First-principles data

According to r²SCAN+rVV10, the (001) surface of NiCu8 (I4/mmm) (3.6 Å film) has a surface energy per unit area of 2.12 J/m2.
At the HSE06 level, a thin film exposing the (100) face of Ti3PdAl2 (~10 Å thick ({110} of the parent tetragonal lattice)) shows a work function of 4.04 eV.
According to r2SCAN, S_P in Rh4SiP (R-3m) (1 of 4 replaced) has a lattice parameter a of 3.923 Å, a lattice parameter c of 19.12 Å, a mean dopant–neighbour distance over the 8 closest atoms of 2.375 Å and a change in cell volume per atom of 0.033 %.
At the HSE03 level, a 2D form of Te2As2Se (R-3m) (2-layer) shows a theoretical minimum direct band gap of 1.066 eV.
At the PBEsol level, the Ta5Rh4Pt (110) surface (P4/mmm) (thickness t = 6.0 Å) shows a surface energy per unit area of 2.87 J/m2.
At the r²SCAN+D3(BJ) level, neutral V_Al (next to 4 P) in Al3B2P3As2 (R3m) (supercell size: 70 atoms, reference: pure elements) (remark: doubtful: it includes the strain energy of another functional's geometry) shows an energy of formation of 4.04 eV.
At the PBEsol+D3 level, a 2D form of 2H-SnS2 (P-3m1) (1 ML) shows an electron affinity χ of 5.22 eV. Experimentally, SnS2 (P-3m1) has an electron affinity of 4.2 eV.
At the HSE06 level, the Na6OTe2 (10-10) surface (P-3m1) (thickness t = 17.6 Å) shows an electron affinity χ of 2.93 eV.